First-principles data

A Zr atom (bonded to 4 O at 1.96 to 2.12 Å; 2.0 Å from the defect's centre; 0.7 Å into the amorphous ZrO2 from the interface) at an O vacancy (charge 0; 1.1 Å into the amorphous Al2O3 from the interface) in a stack of amorphous Al2O3 capped with amorphous ZrO2 was studied in PBEsol ΔSCF on HSE06 geometries (remark: atoms' shifts narrowly missed their lab check; one small model of the interface), where its XPS binding-energy shift of Zr 3d from the same atom's defect-free value equals -0.63 eV, its Zr 3d initial-state shift referenced to the same atom without the defect equals -0.24 eV and its final-state component of the Zr 3d CLS vs. the same atom in the defect-free cell equals -0.39 eV. Within DFT-r2SCAN, an O atom (bonded to 4 Ga; 3.60 Å from the defect) at interstitial H (charge -1; as a hydroxyl; nearest metals Ga at 2.4 Å, Ga at 2.5 Å, Ga at 2.7 Å, Ga at 3.3 Å and Ga at 3.3 Å) in amorphous Ga2O3 (remark: such values missed their lab check; a learned potential made the glass; metals trap two of the electrons; includes a lasting rearrangement of the glass) is found to have a NQCC C_Q for ¹⁷O of 3.31 MHz and a η (EFG) of 0.47. monoclinic (P21/c) HfO2 with N on 1.56% of the anion sites and H on 1.56% of the anion sites (stress-free, Hf32O62NH cell) was studied in HSE06 on r2SCAN+rVV10 geometries (remark: not checked against measurements), where its HOMO energy relative to the polar Pca2_1 phase, anion-aligned equals -0.11 eV and its conduction-band-minimum shift from the polar Pca21 phase's value, anion-aligned equals -0.17 eV. Within transition-state theory with Eckart tunneling on r2SCAN-D4//ωB97X-D3(BJ), the gas-phase abstraction MoH2(EtCp)2 + NH2 → MoH(EtCp)2 + NH3 (remark: not checked against measurements; overstated, as the saddle lies below the reactants) is found to have a log10 of the bimolecular rate constant in cm³/(molecule·s) at 100 °C (high-pressure limit) of -11.3, a log10 of the bimolecular rate constant in cm³/(molecule·s) at 200 °C (high-pressure limit) of -11.7, a log10 of the bimolecular rate constant in cm³/(molecule·s) at 300 °C (high-pressure limit) of -11.9 and a log10 of the bimolecular rate constant in cm³/(molecule·s) at 400 °C (high-pressure limit) of -12.1. Within rev-vdW-DF2, the band of the bend of OH bonded to Si (mixed with the motion of the slab's own bonds; one mode per cell) at the reacting site after the step O-H* + (O)2HfCl2* → (O)3HfCl* + HCl (earlier: HfCl4 binds at O-H and loses Cl as HCl, then the grafted group loses Cl as HCl to another O-H) on amorphous SiO2 surface model (OH coverage = 4.1 nm⁻²) (cell area 1.5 nm²) (remark: such values missed their lab check in r2SCAN+rVV10; one small patch, and a learned potential made the glass; the product may have lower forms; less sure, as it couples to atoms that were held) is found to have a harmonic vibrational wavenumber ν̃ of 828 1/cm. A vacancy–Hf defect pair (v(Ge)–Hf(Ge)) in alpha-quartz germanium(IV) oxide [P3_121] (charge-state-specific ground-state geometry) was studied in DFT-HSE06 (remark: not checked against measurements), where its change in defect formation energy at -1.5% volumetric strain under hydrostatic deformation, charge state 0 equals -69 meV, its change in defect formation energy at +1.5% volumetric strain under hydrostatic deformation, charge state 0 equals 69 meV, its formation energy at -2% (001) biaxial strain relative to the unstrained crystal, q = 0 equals -287 meV, its formation energy at +2% (001) biaxial strain relative to the unstrained crystal, q = 0 equals 296 meV, its change in defect formation energy at -1% strain under uniaxial stress along [100] for charge state 0, most favorable orientation equals -132 meV and its change in defect formation energy at +1% strain under uniaxial stress along [100] for charge state 0, most favorable orientation equals -20 meV. Within r2SCAN with a full core hole, an O atom (neighbours Ga at 1.84 Å (which has 4 O), Ga at 1.88 Å (5 O), Ga at 2.07 Å (5 O)) in amorphous oxide of In and Ga in the atomic ratio 1:5 (defect-free, melt-quenched sample 1, broadened by 1 eV, energy scale aligned to the experimental peak of ZnO) (remark: not checked against measurements; a learned potential made the glass) is found to have a peak absorption cross section at the oxygen K edge (1st peak out of 4) of 1.19 Mb, an absolute height of the 2nd of 4 peaks in the oxygen K-edge absorption spectrum of 1.03 Mb, a peak absorption cross section σ_peak at the oxygen K edge (3rd peak out of 4) of 0.77 Mb and an oxygen K-edge X-ray absorption cross section at peak 4 of 4 of 0.47 Mb. Within DD-PBE0 on HSE06 geometries, substitutional Cu in diamond-cubic germanium (at the measured lattice, charge -1, spin 1, about C3v symmetry, nucleus: Ge with 1 Cu at 2.31 Å and 3 Ge at 2.45 Å, 2.31 Å from the atom with the most spin) (remark: the ground state is unsure; probably depends on the cell's size; sensitive to the k-mesh) is found to have a spin-up minus spin-down electron count in the atom's Voronoi cell of 0.011 electrons.